DFT results

HSE06 run on CoHf6S2 [P-62m] finished: density of states within about 0.2 eV of the Fermi level = 0.397 states/eV per atom
MS-B86bl run on Hf3N2Te2Zr [P3m1] finished: density of states within about 0.2 eV of the Fermi level = 0.429 states/eV per atom
r2SCAN run on Co3Fe2Mn [C2/m] finished: density of states within about 0.2 eV of the Fermi level = 0.427 states/eV per atom, spin polarisation near the Fermi level = -35.99 %, largest spin moment on one atom = 3.318 μB
HSE06 run on δ-WN [P-6m2] finished: density of states within about 0.2 eV of the Fermi level = 0.426 states/eV per atom, mean Fermi velocity = 8.402 10⁵ m/s
HSE06 run on Ag6Si2Sr [P4/mmm] finished: density of states within about 0.2 eV of the Fermi level = 0.252 states/eV per atom, Young's modulus (Hill average) = 92.00 GPa, elastic constant C11 = 127.9 GPa, elastic constant C12 = 39.17 GPa, elastic constant C13 = 65.15 GPa, elastic constant C44 = 47.14 GPa
PBEsol run on Co4Cu3Fe [Pmmm], (100) plane strained biaxially by +2% finished: density of states within about 0.2 eV of the Fermi level = 0.992 states/eV per atom, spin polarisation near the Fermi level = -65.05 %, largest spin moment on one atom = 2.601 μB, energy relative to the unstrained cell = 4.702 meV/atom, mean in-plane stress, positive in tension = 3.003 GPa
r2SCAN run on Ta3Ti2V3 [Immm], with the lattice vectors of Ti2Ta3Nb3 finished: density of states within about 0.2 eV of the Fermi level = 1.564 states/eV per atom
rev-vdW-DF2 run on MoRu5Si4 [P4/mmm] finished: density of states within about 0.2 eV of the Fermi level = 0.318 states/eV per atom